First-principles data

MoPbF5 (No. 38) by r2SCAN => formation energy -2.47 eV per atom
Li3CaLa2Tl3 (Amm2) by r2SCAN => formation energy -0.39 eV per atom